DFT results

formula  symmetry  system  functional  static k value
Mg3HgS4  P-43m  +3% biaxial strain in the (110) plane  PBEsol+D4  9.0
AlGaV2O8  Cm  -  r²SCAN  26.3
strontium fluorotitanate  R-3  -  GGA-PBEsol  6.1
ordered MgSe0.4Te0.6  I-4m2  +0.8% uniaxial strain along [001]  GGA-PBEsol  7.8
orthorhombic ZnSiN2  Pna21  +1% biaxial strain in the (001) plane  GGA-PBEsol  10.0
Be2Mg2Se3Te  R3m  -1% uniaxial strain along [1-100]  r²SCAN  8.5
Bi2GeO5  Cmc2_1  -  r²SCAN  32.6
Sc2InAl2N5  C2/m  -  r²SCAN  43.7